DFT results

crystal	space group	case	experimental value	theory	remark	result
Ta2Al3Pb	Fmmm	-	-	OFR2	-	volume 21.9 Å³/atom
ordered LaYP0.5Sb0.5Bi	P2/m, #10	biaxially strained by -1.2% in the (100) plane	-	MS-PBEl	-	density of states within about 0.2 eV of the Fermi level 0.148 states/eV per atom
Hf3Nb5Ru4	I4/mmm, #139	uniaxially strained by +2% along [001], zero transverse strain	-	HSE06	-	density of states within about 0.4 eV of the Fermi level 0.440 states/eV per atom
Ta4AlGe	I422, #97	-	-	LDA	-	density of states within about 0.4 eV of the Fermi level 0.619 states/eV per atom
MgHfIrIn	F-43m, #216	-	-	SevenNet-0 (machine-learned potential)	-	lowest optical phonon at the zone centre (negative if imaginary) 40.57 cm⁻¹
Hf2Ti2BiSb	I4mm	-	-	optB86b-vdW	-	density of states within about 0.4 eV of the Fermi level 0.732 states/eV per atom
HfNbNi	Ima2	on the lattice of TaNbNi	-	r2SCAN	-	mean distance to the nearest neighbour 2.553 Å; mean distance from the Hf site to its 15 nearest neighbours 2.987 Å
ZrHf2SSe5	P3m1, #156	in the unit cell of ZrPt2SSe5	-	r2SCAN+D3(BJ)	-	mean distance to the nearest neighbour 2.612 Å; mean distance from the Hf site to its 6 nearest neighbours 2.606 Å
Ce2FeCo3P4	C222, #21	-	-	PBEsol+SOC	-	density of states within about 0.4 eV of the Fermi level 1.383 states/eV per atom; largest spin moment on one atom 0.633 μB; largest orbital moment on one atom, in size 0.043 μB; energy of mixing from CeFe2P2 and CeCo2P2 in the I4/mmm structure 11.77 meV/atom
Cu2HgPbS4	I-42m	at 1 GPa	-	HSE06	-	volume 21.9 Å³/atom
In4SnS3	I4/mmm, #139	-	-	HSE06	without LO-TO splitting	top optical phonon 211 cm-1
NbIr2	I4/mmm, #139	-	-	PBEsol	-	volume 15.5 Å³/atom
AgBrCl	P21/m, #11	-	-	GFN1-xTB (tight binding)	doubtful: it relaxed to a cell whose proportions differ from the given one's by over 8%	bulk modulus 27 GPa
Sn2S2SeTe	P3m1	-	-	LDA	-	energy of formation -0.32 eV/atom
Ti2WC2Si	P63mc, #186	-	-	r2SCAN	-	density of states within about 0.4 eV of the Fermi level 0.330 states/eV per atom
CsIrTe2	R-3m, #166	uniaxially strained by +2.25% along [0001], zero transverse strain	-	DD-r2SCANH	-	computed smallest direct gap 1.674 eV
Mg3CdHg2S6	C2/m, #12	-	-	HLE17	-	mean electron mass 0.30 m_e
Na2GeSeTe	P21/m, #11	-	-	r2SCAN	-	mean distance from the Na site to its first shell of neighbours 3.119 Å
LaGaSe2	P21	-	-	HSE06	without LO-TO splitting	top optical phonon 230 cm-1
CaLaGaSi	Amm2	-	-	PET-MAD-S 1.6 (machine-learned potential)	-	shear modulus (Hill average) 33.46 GPa; Young's modulus (Hill average) 82.40 GPa; Poisson's ratio (Hill average) 0.231; longitudinal speed of sound in a polycrystal 4.658 km/s; transverse speed of sound in a polycrystal 2.755 km/s; elastic Debye temperature 306.4 K
Mg4Bi2O	I4/mmm, #139	-	-	HISS+SOC	-	computed smallest direct gap 0.729 eV
AgAl	Pmma, #51	-	-	HSE06	-	density of states within about 0.2 eV of the Fermi level 0.141 states/eV per atom
Sr4PBiO	I4mm, #107	-	-	r2SCAN	doubtful	hole mass (harmonic mean over directions) 0.361 m_e
MgIrP	P-6m2, #187	-	-	PBEsol	doubtful	mean Fermi velocity 6.012 10⁵ m/s
ZnIn2SnO6	R3	-	-	MACE-MPA-0 (machine-learned potential)	-	lowest optical phonon at the zone centre (negative if imaginary) 102.5 cm⁻¹
CsAgCaTe2	I-4m2	-	-	PET-OMat-S+D3(BJ) (machine-learned potential)	without LO-TO splitting	top optical phonon 219 cm-1
Zr2CoAl8	P4/mmm, #123	-	-	MACE-MPA-0 (machine-learned potential)	-	lowest optical phonon at the zone centre (negative if imaginary) 115.5 cm⁻¹
Ni2AgZn	P4/mmm, #123	at a pressure of 6 GPa	-	PBEsol	-	lowest optical phonon at the zone centre (negative if imaginary) 144.3 cm⁻¹
ZrInSeS	R3m, #160	-	-	r2SCAN-L	-	density of states within about 0.2 eV of the Fermi level 0.507 states/eV per atom; mean Fermi velocity 4.328 10⁵ m/s
zinc sulfide (ZnS)	P42/mnm, #136	-	ZnS (β (cubic)): band gap 3.6 eV (direct)	r2SCAN	-	computed band gap 2.85 eV
MgHgIn2F10	P-1	-	-	HSE06	doubtful	hole mass (harmonic mean over directions) 5.213 m_e
ordered Cs1.5K0.5Te	P-4m2, #115	-	-	PBEsol0	-	computed band gap 3.01 eV